DFT results

gaseous [GaMe]2 / PBE0-D3(BJ) / closest Ga-C separation between the central atom and its ligands 1.999 Å / longest center-to-ligand Ga-C distance 2.492 Å / intrinsic atomic orbital partial charge on the central gallium 0.15 e / q_Bader(Ga), central atom 0.41 e / intramolecular distance between the two central atoms 2.600 Å
gaseous GaMe(tBu), name: (tert-butyl)(methyl)gallium / ωB97X-D3(BJ) / shortest distance from the central gallium atom to a ligand carbon atom 1.998 Å / maximum Ga–C distance (central atom to ligand) 2.031 Å / bond angle ∠(C–Ga–C) 116 deg
gaseous GaEt3⁺, doublet, cation of: triethylgallium (TEGa) / ωB97X-D3(BJ) / shortest distance from the central gallium atom to a ligand carbon atom 1.941 Å / maximum Ga–C distance (central atom to ligand) 2.288 Å / narrowest C–Ga–C angle 103 deg / largest C–Ga–C bond angle 152 deg
gaseous GaMe2(OAc)⁺, doublet, cation of: (acetato)dimethylgallium / ωB97X-D3(BJ) / shortest distance from the central gallium atom to a ligand carbon atom 1.933 Å / maximum Ga–C distance (central atom to ligand) 2.269 Å / distance between the central Ga atom and a coordinating O atom 1.937 Å / bond angle ∠(C–Ga–C) 104 deg / narrowest C–Ga–O angle 101 deg / max. bond angle C-Ga-O 137 deg